Calculated properties

1. MoSnSi [P3212], (0001) surface, 7.0 Å film: MACE-MPA-0 (machine-learned potential) surface formation energy 0.91 J m-2
2. FeNiTe2 [P-3m1], (11-20) face, 5.8 Å film: MACE-MPA-0 (machine-learned potential) surface formation energy 0.49 J m-2
3. MgZn3O4 [Cm], (010) surface, 6.5 Å film: PBEsol surface formation energy 1.14 J m-2
4. wurtzite InSb [P63mc], (10-10) face, 11.9 Å film: PBEsol surface formation energy 0.38 J m-2
5. zinc-blende BP, (110) face, 6.4 Å film: PBEsol (remark: doubtful: it includes the strain energy of another functional's geometry) surface formation energy 2.15 J m-2
6. L21 TiCo2Mn, (110) face, 8.3 Å film: PBE (remark: doubtful) surface formation energy 2.22 J m-2
7. NaPd3 [I4/mmm], (100) face, 5.9 Å film: PET-OMat-S (machine-learned potential) surface formation energy 0.86 J m-2
8. ZrCuSiAs [P4/nmm], (100) face, 5.5 Å film: SevenNet-l3i5 (machine-learned potential) surface formation energy 1.46 J m-2
9. chalcopyrite CuGaSe2 [I-42d], (110) face, 7.9 Å film: PBE (remark: doubtful: it includes the strain energy of another functional's geometry) surface formation energy 0.31 J m-2
10. chalcopyrite CuAlS2, (110) face, 3.8 Å film: PBEsol (remark: doubtful: it includes the strain energy of another functional's geometry) surface formation energy 0.50 J m-2
11. LiNbS3 [R-3], (11-20) surface, 9.2 Å film: SevenNet-l3i5 (machine-learned potential) surface formation energy 0.19 J m-2
12. Mg2Sn2As3 [R3m], (11-20) surface, 10.1 Å film: PBEsol (remark: doubtful: it includes the strain energy of another functional's geometry) surface formation energy 0.48 J m-2